DFT results

Σ29 (520)[001] symmetric tilt grain boundary in diamond-cubic Ge | r²SCAN (remark: from thin grains and few k-points, so it can be tenths of an eV off; may depend on the cell's size) | highest occupied level relative to the bulk valence band maximum: -0.24 eV | lowest empty level relative to the bulk conduction band minimum: 0.14 eV
Σ13 (111) twist grain boundary in diamond-cubic Si | GGA-PBEsol (remark: from thin grains and few k-points, so it can be tenths of an eV off) | highest occupied level relative to the bulk valence band maximum: -0.12 eV | lowest empty level relative to the bulk conduction band minimum: 0.16 eV
Σ13 (320)[001] symmetric tilt grain boundary in rock-salt MgO | GGA-PBEsol (remark: from thin grains and few k-points, so it can be tenths of an eV off) | highest occupied level relative to the bulk valence band maximum: 0.29 eV | lowest empty level relative to the bulk conduction band minimum: -0.80 eV
Σ11 (77-1)/(-5-57)[1-10] asymmetric tilt grain boundary in diamond-cubic C | GGA-PBEsol (remark: from thin grains and few k-points, so it can be tenths of an eV off; the two grains' band edges are offset, which narrows the gap; a lower structure may exist) | highest occupied level relative to the bulk valence band maximum: -0.29 eV | lowest empty level relative to the bulk conduction band minimum: -0.34 eV